Calculated properties

Within r2SCAN, Rb3Bi2P3O12 (C2/c) is found to have a rigidity modulus of 27 GPa and a Young modulus of 69 GPa.
Sc2Ru3RhAl4 intermetallic (P4mm) was studied in r2SCAN, where its rigidity modulus equals 88 GPa and its Young modulus equals 224 GPa.
TaHfMg3La3O12 (P1) was studied in r2SCAN, where its rigidity modulus equals 74 GPa and its Young modulus equals 191 GPa.
Within r2SCAN+rVV10, elpasolite BiNaCs2Br6 is found to have a rigidity modulus of 11 GPa and a Young modulus of 28 GPa.
Within r2SCAN+rVV10, the indium tin telluride In4SnTe4 (I-43m) is found to have a rigidity modulus of 12 GPa and a Young modulus of 31 GPa.
Y5Ge4Se14 (P1) was studied in r2SCAN+rVV10, where its rigidity modulus equals 23 GPa and its Young modulus equals 60 GPa.
Within r2SCAN, ZnUO4 (zinc monouranate) (P2_1/c) is found to have a rigidity modulus of 45 GPa and a Young modulus of 121 GPa.
the lanthanum lutetium zirconium sulfide La2LuZr4S10 (Cmcm) was studied in r2SCAN, where its rigidity modulus equals 43 GPa and its Young modulus equals 112 GPa.